{"compound": "MgHgBeS3", "space_group": "Imm2", "method": "PBEsol", "lowest optical-branch frequency at the BZ center (negative for an imaginary mode) [cm⁻¹]": 37.57, "average high-frequency dielectric constant": 6.086, "n_avg (long-wavelength limit, mean over directions)": 2.467}
{"compound": "ZrTi2Ni3Si3", "space_group": "P3m1", "system": "+3% biaxial strain in the (0001) plane", "method": "MACE-MPA-0 (machine-learned potential)", "total energy per atom referenced to zero strain [meV atom⁻¹]": 21.36, "average in-plane normal stress (+ tensile, − compressive) [GPa]": 7.302}
{"compound": "tetragonal ZrRuCoP2", "space_group": "I-4m2, tetragonal", "method": "PET-OMat-S (machine-learned potential)", "elastic constant C44 [GPa]": 51.36, "Poisson's ratio (Hill)": 0.339, "polycrystalline longitudinal elastic wave velocity v_l [km/s]": 6.177, "polycrystalline transverse sound velocity [km/s]": 3.050, "Debye temperature (elastic) [K]": 425.2}
{"compound": "In6PSb5", "space_group": "P3m1", "method": "PBEsol", "K_0 [GPa]": 45}
{"compound": "trigonal Ga3Al2BN6", "space_group": "P3m1, trigonal", "method": "LDA", "orientationally averaged effective hole mass (harmonic average) [m₀]": 0.676}
{"compound": "MoIrGe", "space_group": "F-43m", "system": "on the lattice of TiIrGe", "method": "LDA", "near-Fermi-level density of states (DOS, window half-width ≈ 0.2 eV) [states/eV per atom]": 0.771, "⟨v_F⟩ [10⁵ m/s]": 3.632}
{"compound": "tetragonal Na2MgGeSe4", "space_group": "I-4, tetragonal", "system": "under 1 GPa pressure", "method": "HSE06", "lowest optical-branch frequency at the BZ center (negative for an imaginary mode) [cm⁻¹]": 53.82}
{"compound": "trigonal RbGaSbH", "space_group": "P3m1, trigonal", "method": "PBEsol", "remark": "doubtful: two programs disagree under PBEsol", "static k value": 13}
{"compound": "monoclinic GaZrN2", "space_group": "C2/m, monoclinic", "method": "MACE-MPA-0 (machine-learned potential)", "average volume per atom [Å³/atom]": 12}
{"compound": "zinc-blende SiGe", "space_group": "F-43m, cubic", "system": "+0.5% uniaxial strain parallel to [110]", "method": "MS0", "average volume per atom [Å³/atom]": 21}
{"compound": "In5Al2As4P3", "space_group": "R3m", "method": "SevenNet-l3i5 (machine-learned potential)", "remark": "without LO-TO splitting", "maximum zone-center phonon frequency (no LO-TO splitting) [cm⁻¹]": 420}
{"compound": "RuHCl6", "space_group": "C2/m", "system": "at 2 GPa", "method": "PBEsol+DMFT", "computed VBM–CBM gap [eV]": 0.5}